Crystal; Space group; Case; experiment; Method; Remark; Result
trigonal ZrTi2N3(10-10) surface; P-3m1; 8.0 Å thick; -; r2SCAN; -; "mean distance to the nearest neighbour 2.030 Å; distance between the film's outermost nuclei 6.812 Å; shortest distance between two atoms 1.947 Å"
Na3AlGeSe; Ima2; (010) surface, 20.6 Å film; -; RPBE+D3; -; ionization potential 2.52 eV
orthorhombic Mg3AsSb; Pmm2; -; -; SCAN; -; "calculated widest gap near the Fermi level 0.827 eV; calculated gap between filled and empty levels 0.827 eV"
GeSi2N4; P21/m; (010) surface, 6.0 Å film; -; PBE; -; electron affinity 4.48 eV
cubic BeAlB(1 1 0) surface; F-43m; 8.7 Å thick; -; PET-OMat-S (machine-learned potential); -; surface energy 1.93 J/m2
AuSb2; Pa-3; -; a = 6.656 Å (pyrite type (C2), X-ray diffraction); r2SCAN; -; lattice constant a 6.736 Å
rhombohedral ordered AlTe0.5Se0.5; R3m; two-dimensional structure, number of layers: 1; -; PBE+D3(BJ); -; "mean distance to the nearest neighbour 2.551 Å; height between the outermost atoms 5.025 Å; lattice constant a 3.900 Å"
PtCu2; P21/m; -; -; EAM (force field); -; volume 12.2 Å³/atom
monoclinic Cd2ZnSSe2; Cm; Zn-site Cu (next to 1 S and 3 Se), 16.7% Cu doping; -; PBEsol; doubtful; "net spin moment of the cell 0.499 μB; largest spin moment on one atom 0.159 μB"
trigonal MnVCS; P3m1; C-site N (next to 6 V), 12.5% N doping; -; PBE; -; "density of states within about 0.4 eV of the Fermi level 0.715 states/eV per atom; spin polarisation near the Fermi level 4.37 %; net spin moment of the cell 14.33 μB; largest spin moment on one atom 2.188 μB"
orthorhombic FeCoNi(0 1 0) surface; Imm2; 5.3 Å thick; -; PBEsol; -; surface energy 2.82 J/m2
tetragonal TaNb2Co3; P4/mmm; Nb-site W, 1 of 8 replaced; -; r2SCAN+rVV10; -; "density of states within about 0.4 eV of the Fermi level 0.500 states/eV per atom; spin polarisation near the Fermi level 38.26 %; net spin moment of the cell 22.55 μB; largest spin moment on one atom 1.728 μB"
WPt; P4/mmm; (101) surface, 11.4 Å film; -; PBE; -; surface energy 2.22 J/m2
wurtzite AlN; -; N-site C, (0001)-oriented, in-plane biaxial strain of +0.75%, 1 of 18 sites doped; -; HSE06@PBE; doubtful; net spin moment of the cell 1 μB
gamma-TiCu(0 0 1) surface; -; 11.7 Å thick; -; PBE; -; density of states within about 0.2 eV of the Fermi level 1.100 states/eV per atom
rhombohedral PbSiGe2(11-20) surface; R3m; 8.3 Å thick; -; PBEsol+D3(BJ); doubtful: it includes the strain energy of another functional's geometry; surface energy 0.89 J/m2